Q: What does DFT (PBEsol) give for GaB$_{2}$NP$_{2}$ in P3m1, trigonal?
A: The conduction-band effective mass is 0.24 m0.

Q: What does mBEEF give for K$_{3}$In$_{2}$I$_{5}$ in I4/mmm, tetragonal?
A: The conduction-band effective mass is 0.39 m0.

Q: What does DFT (PBEsol) give for PbSb2O6 in C2/m?
A: The conduction-band effective mass is 0.49 m0.

Q: What does BEEF-vdW give for MnAlSi in I4mm, tetragonal (remark: doubtful)?
A: The conduction-band effective mass is 1.04 m0.

Task: estimate the MS-PBEl result for ZrSn$_{2}$SSe$_{5}$ in P3m1, trigonal.
Answer: conduction-band effective mass 0.46 m0

Q: What does SCAN+rVV10 give for Cd$_{4}$Zn$_{2}$Se$_{3}$STe$_{2}$ in C2, monoclinic?
A: The conduction-band effective mass is 0.09 m0.

Q: What does r2SCAN meta-GGA give for TlGaSSe in C2/m, monoclinic?
A: The conduction-band effective mass is 0.24 m0.

Q: What does rMS-RPBEl give for Cs$_{2}$PoCl$_{6}$ in Fm$\bar{3}$m, cubic?
A: The conduction-band effective mass is 1.14 m0.

Q: What does r2SCAN meta-GGA give for AlVO4 in C2/m (remark: doubtful)?
A: The conduction-band effective mass is 3.07 m0.

Task: estimate the DFT (PBEsol) result for Li4AgAu3S4 in C2/m (remark: doubtful).
Answer: conduction-band effective mass 0.49 m0

Q: What does HSEsol give for ordered Mg$_{0.25}$Cd$_{0.25}$Zn$_{0.5}$S in Cm, monoclinic?
A: The conduction-band effective mass is 0.20 m0.

Q: What does r²SCAN+D3(BJ) give for AuAlSeS in Pma2?
A: The conduction-band effective mass is 0.43 m0.

Task: estimate the DFT-LDA result for CsKS in R$\bar{3}$m, rhombohedral.
Answer: conduction-band effective mass 0.56 m0

Task: estimate the r²SCAN+D3(BJ) result for Cs3RbN6Cl2 in P4.
Answer: conduction-band effective mass 0.79 m0

Task: estimate the HSE06 hybrid DFT result for K$_{2}$ScF$_{5}$ in P4/mmm, tetragonal.
Answer: conduction-band effective mass 0.63 m0

Task: estimate the WC result for HgZn$_{5}$S$_{3}$Se$_{3}$ in P3m1, trigonal.
Answer: conduction-band effective mass 0.10 m0

Q: What does TASK give for trilithium niobate in Imm2, orthorhombic?
A: The conduction-band effective mass is 0.78 m0.

Q: What does AM05+U give for AgCuAl$_{2}$S$_{4}$ in I$\bar{4}$2m, tetragonal?
A: The conduction-band effective mass is 0.23 m0.

Q: What does DFT (PBEsol) give for KScIn2I5Cl in P1 (remark: doubtful)?
A: The conduction-band effective mass is 2.74 m0.

Task: estimate the r2SCAN meta-GGA result for ordered LiSrP$_{0.5}$As$_{0.5}$ in P$\bar{6}$m2, hexagonal.
Answer: conduction-band effective mass 0.45 m0

Task: estimate the DFT (PBEsol) result for InAl$_{2}$GaBAs$_{5}$ in Cm, monoclinic.
Answer: conduction-band effective mass 0.33 m0

Q: What does DFT (PBEsol) give for BaPBiO$_{6}$ in P312, trigonal?
A: The conduction-band effective mass is 0.47 m0.

Task: estimate the vdW-DF2 result for Rb$_{2}$LiIrI$_{2}$Br$_{4}$ in C2/m, monoclinic (remark: doubtful).
Answer: conduction-band effective mass 1.23 m0

Task: estimate the DFT (PBEsol) result for ordered LiSr$_{0.5}$Ca$_{0.5}$Sb in P$\bar{3}$m1, trigonal (remark: doubtful: the gap is so narrow that the bands may be inverted).
Answer: conduction-band effective mass 0.38 m0

Q: What does mBJ give for ordered Cs$_{0.5}$K$_{0.5}$NaSe in P4mm, tetragonal?
A: The conduction-band effective mass is 0.37 m0.

Q: What does MS1 give for K$_{2}$AuH in R$\bar{3}$m, rhombohedral (remark: doubtful)?
A: The conduction-band effective mass is 0.48 m0.

Task: estimate the HSE12 result for potassium orthotungstate in I$\bar{4}$2m, tetragonal.
Answer: conduction-band effective mass 0.71 m0

Task: estimate the mTASK result for TlInRuH$_{6}$ in P312, trigonal.
Answer: conduction-band effective mass 0.58 m0

Q: What does r2SCAN meta-GGA give for CsRbLiInH$_{6}$ in P3m1, trigonal?
A: The conduction-band effective mass is 0.45 m0.

Q: What does r2SCAN meta-GGA give for CaSF in C2/m?
A: The conduction-band effective mass is 1.16 m0.

Task: estimate the MS-PBEl result for barium aluminum tantalate in P4/mmm, tetragonal (remark: doubtful).
Answer: conduction-band effective mass 0.43 m0

Task: estimate the DFT (PBEsol) result for potassium hexafluorotantalate(V) in R$\bar{3}$m, rhombohedral.
Answer: conduction-band effective mass 6.09 m0